DFT results

At the r²SCAN level, the Ti-Cr-Al compound Ti6Cr5Al in Immm, orthorhombic shows a DOS near E_F (about ±0.4 eV) of 0.945 states/eV per atom, a spin polarization near the Fermi level of -59.07 % and a maximum spin magnetic moment on a single atom of 2.382 μ_B.
According to r²SCAN, the Nb-Pd-Cu compound NbPd6Cu in Cmmm, orthorhombic (Cmmm order) has a DOS near E_F (about ±0.4 eV) of 0.732 states/eV per atom and an energy difference ΔE with respect to the P4/mmm ordered configuration of 30.16 meV atom⁻¹.
At the r²SCAN level, zinc titanium oxide (ZnTi2O4) in Cmcm, orthorhombic (on the lattice of ZnAl2O4) shows a DOS near E_F (about ±0.4 eV) of 0.329 states/eV per atom.
According to rVV10, marcasite-type rhodium dinitride has a DOS near E_F (about ±0.4 eV) of 0.478 states/eV per atom.